Calculated properties

DFT (PBEsol) gives cubic MnNi2Sb (space group Pm-3m) (-3.6% biaxial strain in the (001) plane, other dimensions held) a mean distance to the nearest neighbour of 2.471 Å, a shortest distance from Ni to its first shell of neighbours of 2.382 Å and a longest distance from Ni to its first shell of neighbours of 2.807 Å.

DFT (PBEsol) gives FeSi-type chromium monogermanide (+1.5% uniaxial strain along [111], other dimensions held) a mean distance to the nearest neighbour of 2.389 Å, a shortest distance from Cr to its first shell of neighbours of 2.384 Å and a longest distance from Cr to its first shell of neighbours of 2.928 Å.

DFT (r2SCAN) gives rhombohedral Zn2CdMgO4 (space group R3m) (+2% uniaxial strain along [0001], other dimensions held) a mean distance to the nearest neighbour of 2.002 Å, a shortest distance from Mg to its first shell of neighbours of 1.982 Å and a longest distance from Mg to its first shell of neighbours of 2.002 Å.

DFT (r2SCAN) predicts that tetragonal AlGaRh2Fe2Ti2 (space group P-4m2) (+6.75% shear strain between [100] and [001]) has a mean distance to the nearest neighbour of 2.473 Å, a shortest distance from Rh to its first shell of neighbours of 2.491 Å and a longest distance from Rh to its first shell of neighbours of 2.640 Å.